First-principles data

At the r2SCAN molecular dynamics level, a recoiling S atom in MoS2 (2H polytype, bonded to 3 Mo, 150-atom cell at 0 K, at r2SCAN+rVV10's lattice, kicked along [0.8 -1 0.2 -0.14], 60° from pointing at a bonded neighbour, on a line that passes 1.4 Å from the S atom 2.8 Å ahead, one trajectory after a recoil of 13.1 eV) shows a distance between the recoiling atom and its original site 39.86 fs into the recoil of 2.64 Å, a distance between the recoiling atom and its original site 58.88 fs into the recoil of 3.49 Å, a distance between the recoiling atom and its original site 89.54 fs into the recoil of 4.10 Å, a distance between the recoiling atom and its original site 132.98 fs into the recoil of 4.46 Å, a distance between the recoiling atom and its original site 198.81 fs into the recoil of 5.80 Å and a distance between the recoiling atom and its original site 294.36 fs into the recoil of 5.32 Å.
At the r2SCAN molecular dynamics level, a recoiling N atom in BN (F-43m) (bonded to 4 B, 184-atom cell at 0 K, kicked along [0.17 -1 0.01], 48° from pointing at a bonded neighbour, on a line that passes 0.6 Å from the N atom 3.6 Å ahead, one trajectory after a recoil of 29.7 eV) shows a distance between the recoiling atom and its original site 26.17 fs into the recoil of 2.34 Å, a distance between the recoiling atom and its original site 40.4 fs into the recoil of 2.57 Å, a distance between the recoiling atom and its original site 58.54 fs into the recoil of 2.83 Å, a distance between the recoiling atom and its original site 88.59 fs into the recoil of 3.06 Å and a distance between the recoiling atom and its original site 130.35 fs into the recoil of 3.03 Å.
At the r2SCAN molecular dynamics level, a recoiling Hf atom in HfO2 (monoclinic baddeleyite structure, axes a < b < c, β = 99°, bonded to 7 O, 192-atom cell at 0 K, kicked about 3° off [001], 31° from pointing at a bonded neighbour, on a line that passes 1.1 Å from the O atom 1.8 Å ahead, one trajectory after a recoil of 39.1 eV) shows a distance between the recoiling atom and its original site 8.18 fs into the recoil of 0.52 Å, a distance between the recoiling atom and its original site 13.46 fs into the recoil of 0.84 Å, a distance between the recoiling atom and its original site 18.91 fs into the recoil of 1.13 Å, a distance between the recoiling atom and its original site 27.51 fs into the recoil of 1.56 Å, a distance between the recoiling atom and its original site 40.96 fs into the recoil of 2.16 Å and a distance between the recoiling atom and its original site 61.93 fs into the recoil of 2.97 Å.